First-principles data

Q: What does AM05 give for Ag substituting for Tl (site 2 of 2) in Au1 Sb1 Tl1 [Pna21] (substituted fraction x = 1/8)?
A: The D(E) averaged from about 0.4 eV below to about 0.4 eV above E_F is 0.332 states/eV per atom.

Task: estimate the r2SCAN+SOC result for Ba2 Ga7 Sn1 [P-4m2] (remark: doubtful).
Answer: D(E) averaged from about 0.4 eV below to about 0.4 eV above E_F 0.280 states/eV per atom